Simulation summary

- bare Si(111), with adatoms and rest atoms (2×2), surface Si atom (bonded to 3 Si, and to C of the adsorbate; 1.1 Å below the adsorbate-free surface's top heavy atom) beside intact adsorbed acetic acid, coverage 0.65 per nm²: PBEsol ΔSCF on r2SCAN+rVV10 geometries (remark: the real surface's full reconstruction is left out; at best metastable, as a reacted form is lower; a bond of the surface opens) Si 2p3/2 BE (vs. E_vac of the adsorbate-free surface, one-point calibration to experiment) 104.41 eV, Si 2p3/2 BE shift from the substrate signal 0.18 eV
- pristine MgO (100) facet, Si atom (bonded to 3 H and N, and to O of the surface) of intact adsorbed SiH3(NMe2), at a coverage of 0.71/nm²: HSE06 ΔSCF on r2SCAN+rVV10 geometries (remark: its lab check passed, but had no case like this) Si 2p3/2 BE (vs. E_vac of the adsorbate-free surface, one-point calibration to experiment) 105.37 eV
- pristine Ta(110), Si atom (in SiH2; bonded to 2 H, and to 3 Ta of the surface) of the adsorbed product of the step SiH2Cl* → SiH2* + Cl* (earlier: SiH2Cl2 dissociates at its bond to Cl), at a coverage of 0.81/nm²: RPBE ΔSCF on r2SCAN+rVV10 geometries (remark: its lab check passed, but had no case like this; the product may have lower forms) BE(Si 2p3/2) relative to the Fermi edge with single-line experimental calibration 98.93 eV
- adsorbate-free (100) surface of Si0.5Ge0.5 with p(2×2)-ordered tilted dimers, surface Si atom (bonded to Si and 2 Ge, and to Cl of the adsorbate; 0.5 Å below the adsorbate-free surface's top heavy atom) beside reacted Si2Cl6 (split into Cl5Si2 (on Ge) and Cl (on Si)), at a coverage of 0.82/nm²: HSE06 ΔSCF on r2SCAN+rVV10 geometries (remark: its lab check passed, but had no case like this; one random arrangement of the alloy; other products may be lower) Si 2p3/2 BE (vs. E_vac of the adsorbate-free surface, one-point calibration to experiment) 105.11 eV, Si 2p3/2 BE shift from the substrate signal 0.88 eV
- α-cristobalite SiO2(101) surface with 4.9 F atoms per nm², surface Si atom (bonded to 3 O and F, and to N of the adsorbate; 1.1 Å below the adsorbate-free surface's top heavy atom) beside intact adsorbed Hf(NEtMe)4, at a coverage of 0.61/nm²: r2SCAN ΔSCF on r2SCAN+rVV10 geometries (remark: its lab check passed, but had no case like this) Si 2p3/2 BE (vs. E_vac of the adsorbate-free surface, one-point calibration to experiment) 109.32 eV, Si 2p3/2 BE shift from the substrate signal -0.46 eV, initial-state part of BE(Si 2p3/2) − BE(substrate Si 2p3/2) 0.07 eV, core-hole screening contribution to the Si 2p3/2 BE shift relative to the substrate signal -0.53 eV
- clean NiSi(010) slab (Miller indices referred to the Pnma cell with b shortest), surface Si atom (bonded to 4 Ni and Si, and to Ge of the adsorbate; level with the adsorbate-free surface's top heavy atom) beside intact adsorbed GeCl4, at a coverage of 0.89/nm²: RPBE ΔSCF on r2SCAN+rVV10 geometries (remark: its lab check passed, but had no case like this; the thin slab distorts; the surface is metastable, as it has a lower form; partly dissociated, with a bond stretched by over 18%; at best metastable, as a reacted form is lower) BE(Si 2p3/2) relative to the Fermi edge with single-line experimental calibration 99.50 eV, Si 2p3/2 BE shift from the substrate signal -0.18 eV
- bare Cu(111), Si atom (bonded to O and 3 C) of intact adsorbed SiMe3(OH), coverage 1.14 per nm²: PBEsol ΔSCF on r2SCAN+rVV10 geometries (remark: its lab check passed, but had no case like this; the hole is probably overscreened in this small cell) BE(Si 2p3/2) relative to the Fermi edge with single-line experimental calibration 101.19 eV
- pristine AlN (10-10) facet, Si atom (bonded to N and 3 C; one of 2 alike) of intact adsorbed SiMe3(NHSiMe3), at a coverage of 0.59/nm²: HSE06 ΔSCF on r2SCAN+rVV10 geometries (remark: its lab check passed, but had no case like this; at best metastable, as a reacted form is lower) Si 2p3/2 BE (vs. E_vac of the adsorbate-free surface, one-point calibration to experiment) 106.61 eV